First-principles data

- (V_O + H) near the interface of GaN(0001) with overlying HfO₂, amorphous HfO₂ on GaN(0001) (Ga face), interface no. 1, 0.8 Å from the interface into the HfO₂: DFT-r2SCAN (remark: one site in one model; includes a wider rearrangement of the stack; a lower structure may be missing; the passivant doesn't stay bonded at the defect; not checked against measurements) E_b (>0 bound) vs. interstitial H at 4.6 Å in a-HfO₂, E_F = E_VBM(GaN) -0.52 eV